Computed values

## Ga3CuNi5 (P63/mcm, No. 193)
DFT (r2SCAN) results
electric field gradient V_zz at Cu: -1.78 ×10²¹ V/m²
asymmetry parameter η of the Cu EFG tensor: 0.00
modulus of the copper nuclear quadrupole coupling e²Qq/h: 9.48 MHz
maximum copper nuclear quadrupole resonance (NQR) frequency: 4.74 MHz
electric field gradient V_zz at Ga: 5.06 ×10²¹ V/m²
asymmetry parameter η of the Ga EFG tensor: 0.46

## GaCo2Ti2 (Immm, No. 71)
DFT (r2SCAN) results
electric field gradient V_zz at Ti: 0.85 ×10²¹ V/m²
asymmetry parameter η of the Ti EFG tensor: 0.88
modulus of the titanium nuclear quadrupole coupling e²Qq/h: 5.06 MHz
maximum titanium nuclear quadrupole resonance (NQR) frequency: 0.994 MHz
electric field gradient V_zz at Co: 5.88 ×10²¹ V/m²
asymmetry parameter η of the Co EFG tensor: 0.02

## Ag3CuF6 (P21/c)
r2SCAN+U results
electric field gradient V_zz at Cu: -20.8 ×10²¹ V/m²
asymmetry parameter η of the Cu EFG tensor: 0.47
modulus of the copper nuclear quadrupole coupling e²Qq/h: 111 MHz
maximum copper nuclear quadrupole resonance (NQR) frequency: 57.4 MHz

## CuTi2Ge2 (C2/m, No. 12)
DFT (r2SCAN) results
electric field gradient V_zz at Cu: -1.82 ×10²¹ V/m²
asymmetry parameter η of the Cu EFG tensor: 0.81
modulus of the copper nuclear quadrupole coupling e²Qq/h: 9.71 MHz
maximum copper nuclear quadrupole resonance (NQR) frequency: 5.36 MHz

## Ba2P (Pnnm, No. 58)
r2SCAN+rVV10 results
electric field gradient V_zz at Ba: -17.1 ×10²¹ V/m²
asymmetry parameter η of the Ba EFG tensor: 0.90
modulus of the barium nuclear quadrupole coupling e²Qq/h: 97.8 MHz
maximum barium nuclear quadrupole resonance (NQR) frequency: 55.1 MHz
electric field gradient V_zz at P: -1.46 ×10²¹ V/m²
asymmetry parameter η of the P EFG tensor: 0.46

## Ti2Ge3Si (Pmma, No. 51)
DFT (r2SCAN) results
electric field gradient V_zz at Si: -3.47 ×10²¹ V/m²
asymmetry parameter η of the Si EFG tensor: 0.02

## K5InO4 (Pmmn)
DFT (r2SCAN) results
electric field gradient V_zz at In: 4.80 ×10²¹ V/m²
asymmetry parameter η of the In EFG tensor: 0.34
modulus of the indium nuclear quadrupole coupling e²Qq/h: 89.6 MHz
maximum indium nuclear quadrupole resonance (NQR) frequency: 14.8 MHz

## Rh4Hf3Ge2Si2 (Immm, No. 71)
DFT (r2SCAN) results
electric field gradient V_zz at Rh: -4.35 ×10²¹ V/m²
asymmetry parameter η of the Rh EFG tensor: 0.83
electric field gradient V_zz at Ge: 9.09 ×10²¹ V/m²
asymmetry parameter η of the Ge EFG tensor: 0.57
modulus of the germanium nuclear quadrupole coupling e²Qq/h: 43.1 MHz
maximum germanium nuclear quadrupole resonance (NQR) frequency: 6.99 MHz

## Sn2ScCsCl8 (P-3, No. 147)
r2SCAN+rVV10 results
electric field gradient V_zz at Cs: -2.88 ×10²¹ V/m²
asymmetry parameter η of the Cs EFG tensor: 0.00
modulus of the cesium nuclear quadrupole coupling e²Qq/h: 0.239 MHz
maximum cesium nuclear quadrupole resonance (NQR) frequency: 0.051 MHz
electric field gradient V_zz at Sc: -0.26 ×10²¹ V/m²
asymmetry parameter η of the Sc EFG tensor: 0.01

## Pd6SbAs2 (C2/m, No. 12)
DFT (r2SCAN) results
electric field gradient V_zz at Sb: -13.3 ×10²¹ V/m²
asymmetry parameter η of the Sb EFG tensor: 0.42
modulus of the antimony nuclear quadrupole coupling e²Qq/h: 175 MHz
maximum antimony nuclear quadrupole resonance (NQR) frequency: 50.8 MHz
electric field gradient V_zz at As: -5.67 ×10²¹ V/m²
asymmetry parameter η of the As EFG tensor: 0.90

## NpSc2K2Se6 (C2/m, No. 12)
r2SCAN+rVV10 results
electric field gradient V_zz at K: -1.64 ×10²¹ V/m²
asymmetry parameter η of the K EFG tensor: 0.05
modulus of the potassium nuclear quadrupole coupling e²Qq/h: 2.39 MHz
maximum potassium nuclear quadrupole resonance (NQR) frequency: 1.20 MHz
electric field gradient V_zz at Sc: -0.102 ×10²¹ V/m²
asymmetry parameter η of the Sc EFG tensor: 0.80

## Mg3NiGa3Ge2 (P-62m)
DFT (r2SCAN) results
electric field gradient V_zz at Mg: -0.54 ×10²¹ V/m²
asymmetry parameter η of the Mg EFG tensor: 0.27
modulus of the magnesium nuclear quadrupole coupling e²Qq/h: 2.62 MHz
maximum magnesium nuclear quadrupole resonance (NQR) frequency: 0.775 MHz
electric field gradient V_zz at Ni: 3.72 ×10²¹ V/m²
asymmetry parameter η of the Ni EFG tensor: 0.00

## Cu5Si (Amm2)
DFT (r2SCAN) results
electric field gradient V_zz at Si: 1.82 ×10²¹ V/m²
asymmetry parameter η of the Si EFG tensor: 0.37

## Cu2SrTe2 (P-3m1, No. 164)
r2SCAN+rVV10 results
electric field gradient V_zz at Sr: -0.65 ×10²¹ V/m²
asymmetry parameter η of the Sr EFG tensor: 0.00
modulus of the strontium nuclear quadrupole coupling e²Qq/h: 4.82 MHz
maximum strontium nuclear quadrupole resonance (NQR) frequency: 0.804 MHz
electric field gradient V_zz at Cu: 1.23 ×10²¹ V/m²
asymmetry parameter η of the Cu EFG tensor: 0.00

## HoGa2 (P6/mmm)
DFT (r2SCAN) results
electric field gradient V_zz at Ga: 0.60 ×10²¹ V/m²
asymmetry parameter η of the Ga EFG tensor: 0.00
modulus of the gallium nuclear quadrupole coupling e²Qq/h: 2.46 MHz
maximum gallium nuclear quadrupole resonance (NQR) frequency: 1.23 MHz

## Ba8NSe3S3 (R-3m, No. 166)
r2SCAN+rVV10 results
electric field gradient V_zz at S: 0.25 ×10²¹ V/m²
asymmetry parameter η of the S EFG tensor: 0.70
modulus of the sulfur nuclear quadrupole coupling e²Qq/h: 0.413 MHz
maximum sulfur nuclear quadrupole resonance (NQR) frequency: 0.223 MHz

## RuAg2BaBr8 (P-1, No. 2)
r2SCAN+rVV10 results
electric field gradient V_zz at Ag: 3.55 ×10²¹ V/m²
asymmetry parameter η of the Ag EFG tensor: 0.21
electric field gradient V_zz at Ba: 8.61 ×10²¹ V/m²
asymmetry parameter η of the Ba EFG tensor: 0.36
modulus of the barium nuclear quadrupole coupling e²Qq/h: 49.1 MHz
maximum barium nuclear quadrupole resonance (NQR) frequency: 25.1 MHz

## SnS (I4/m, No. 87)
r2SCAN+rVV10 results
electric field gradient V_zz at Sn: -15.8 ×10²¹ V/m²
asymmetry parameter η of the Sn EFG tensor: 0.68
electric field gradient V_zz at S: -5.74 ×10²¹ V/m²
asymmetry parameter η of the S EFG tensor: 0.24
modulus of the sulfur nuclear quadrupole coupling e²Qq/h: 9.63 MHz
maximum sulfur nuclear quadrupole resonance (NQR) frequency: 4.86 MHz

## Sr2PtAl3 (P63/mmc)
DFT (r2SCAN) results
electric field gradient V_zz at Sr: 4.74 ×10²¹ V/m²
asymmetry parameter η of the Sr EFG tensor: 0.00
modulus of the strontium nuclear quadrupole coupling e²Qq/h: 35.0 MHz
maximum strontium nuclear quadrupole resonance (NQR) frequency: 5.83 MHz
electric field gradient V_zz at Al: -1.67 ×10²¹ V/m²
asymmetry parameter η of the Al EFG tensor: 0.07

## Zn5AgPd4 (P4/mmm, No. 123)
DFT (r2SCAN) results
electric field gradient V_zz at Ag: 3.21 ×10²¹ V/m²
asymmetry parameter η of the Ag EFG tensor: 0.00

## Pu3CdRb2O12 (P-1, No. 2)
r2SCAN+U results
electric field gradient V_zz at Rb: -0.36 ×10²¹ V/m²
asymmetry parameter η of the Rb EFG tensor: 0.57
modulus of the rubidium nuclear quadrupole coupling e²Qq/h: 1.15 MHz
maximum rubidium nuclear quadrupole resonance (NQR) frequency: 0.607 MHz
electric field gradient V_zz at Cd: 4.96 ×10²¹ V/m²
asymmetry parameter η of the Cd EFG tensor: 0.89

## BeZnSe2 (Pna21, No. 33)
DFT (r2SCAN) results
electric field gradient V_zz at Zn: 0.43 ×10²¹ V/m²
asymmetry parameter η of the Zn EFG tensor: 0.74
modulus of the zinc nuclear quadrupole coupling e²Qq/h: 1.26 MHz
maximum zinc nuclear quadrupole resonance (NQR) frequency: 0.349 MHz
electric field gradient V_zz at Be: 0.024 ×10²¹ V/m²
asymmetry parameter η of the Be EFG tensor: 0.26

## AgCa2BaF8 (P-1, No. 2)
DFT (r2SCAN) results
electric field gradient V_zz at Ca: 1.48 ×10²¹ V/m²
asymmetry parameter η of the Ca EFG tensor: 0.84
modulus of the calcium nuclear quadrupole coupling e²Qq/h: 1.46 MHz
maximum calcium nuclear quadrupole resonance (NQR) frequency: 0.290 MHz

## Ca2Ag2F7 (C2/m)
DFT (r2SCAN) results
electric field gradient V_zz at Ag: 9.33 ×10²¹ V/m²
asymmetry parameter η of the Ag EFG tensor: 0.11
electric field gradient V_zz at Ca: -1.69 ×10²¹ V/m²
asymmetry parameter η of the Ca EFG tensor: 0.36
modulus of the calcium nuclear quadrupole coupling e²Qq/h: 1.66 MHz
maximum calcium nuclear quadrupole resonance (NQR) frequency: 0.352 MHz

## NbHg2F6 (P-31m, No. 162)
r2SCAN+rVV10 results
electric field gradient V_zz at Nb: -3.19 ×10²¹ V/m²
asymmetry parameter η of the Nb EFG tensor: 0.00
modulus of the niobium nuclear quadrupole coupling e²Qq/h: 24.6 MHz
maximum niobium nuclear quadrupole resonance (NQR) frequency: 4.11 MHz
electric field gradient V_zz at F: 3.73 ×10²¹ V/m²
asymmetry parameter η of the F EFG tensor: 0.05

## CuFeBr4 (I-4)
r2SCAN+U+rVV10 results
electric field gradient V_zz at Cu: -1.15 ×10²¹ V/m²
asymmetry parameter η of the Cu EFG tensor: 0.00
modulus of the copper nuclear quadrupole coupling e²Qq/h: 6.13 MHz
maximum copper nuclear quadrupole resonance (NQR) frequency: 3.06 MHz
electric field gradient V_zz at Fe: 1.39 ×10²¹ V/m²
asymmetry parameter η of the Fe EFG tensor: 0.00

## Sr6CuAg3 (P21/m)
DFT (r2SCAN) results
electric field gradient V_zz at Cu: -2.19 ×10²¹ V/m²
asymmetry parameter η of the Cu EFG tensor: 0.65
modulus of the copper nuclear quadrupole coupling e²Qq/h: 11.6 MHz
maximum copper nuclear quadrupole resonance (NQR) frequency: 6.22 MHz

## Pd6Pt2Cu (C2/m)
DFT (r2SCAN) results
electric field gradient V_zz at Cu: -0.74 ×10²¹ V/m²
asymmetry parameter η of the Cu EFG tensor: 0.68
modulus of the copper nuclear quadrupole coupling e²Qq/h: 3.93 MHz
maximum copper nuclear quadrupole resonance (NQR) frequency: 2.11 MHz

## Ga3Rh2 (I4/mmm, No. 139)
DFT (r2SCAN) results
electric field gradient V_zz at Rh: -4.97 ×10²¹ V/m²
asymmetry parameter η of the Rh EFG tensor: 0.00

## EuCu2Ge2 (I4/mmm)
DFT (r2SCAN) results
electric field gradient V_zz at Eu: 2.54 ×10²¹ V/m²
asymmetry parameter η of the Eu EFG tensor: 0.22
modulus of the europium nuclear quadrupole coupling e²Qq/h: 55.4 MHz
maximum europium nuclear quadrupole resonance (NQR) frequency: 16.5 MHz
electric field gradient V_zz at Cu: -0.51 ×10²¹ V/m²
asymmetry parameter η of the Cu EFG tensor: 0.03

## Zn4Zr (Fm-3m, No. 225)
DFT (r2SCAN) results
electric field gradient V_zz at Zr: 3.79 ×10²¹ V/m²
asymmetry parameter η of the Zr EFG tensor: 0.00
modulus of the zirconium nuclear quadrupole coupling e²Qq/h: 16.1 MHz
maximum zirconium nuclear quadrupole resonance (NQR) frequency: 4.84 MHz

## Ba6As2PO (P21/c, No. 14)
r2SCAN+rVV10 results
electric field gradient V_zz at O: 1.56 ×10²¹ V/m²
asymmetry parameter η of the O EFG tensor: 0.69
modulus of the oxygen nuclear quadrupole coupling e²Qq/h: 0.968 MHz
maximum oxygen nuclear quadrupole resonance (NQR) frequency: 0.270 MHz